Computed values

crystal & symmetry & case & method & result \\
\hline
SrCuRhSb2(100) slab & P4/nmm, #129 & thickness t = 6.8 Å & WC & workfunction 3.55 eV \\
Sc2MoGa5(100) slab & I4mm, #107 & thickness t = 9.2 Å & PBEsol & N(E) within ~0.2 eV of EF 0.656 states/eV per atom \\
Y5Rh2Au & Fmmm, #69 & neutral gold-on-yttrium antisite (4-fold site), periodic cell with 32 atoms & HSE06 & N(E) within ~0.4 eV of EF 0.655 states/eV per atom \\
NbIr & Pmma, #51 & zirconium substituting for niobium (site 1 of 2), site fraction 1/12 & LDA & N(E) within ~0.4 eV of EF 0.877 states/eV per atom \\
Ca3CuN2O(110) slab & P4/mmm, #123 & thickness t = 4.9 Å & BEEF-vdW & N(E) within ~0.2 eV of EF 0.781 states/eV per atom \\
Hf3TaS2TeSe5 & Pm, #6 & - & r²SCAN+D3(BJ) & mean interatomic distance between selenium and its 3 nearest neighbouring atoms 2.640 Å; mean interatomic distance between tellurium and its 3 nearest neighbouring atoms 2.856 Å \\
Zr2Ge & I4/mmm & - & r²SCAN+rVV10 & N(E) within ~0.2 eV of EF 0.560 states/eV per atom \\
Zr5V2C2N5 & P1, #1 & - & r²SCAN & lattice parameter along the a axis 3.172 Å; lattice parameter b 7.182 Å; c 7.785 Å \\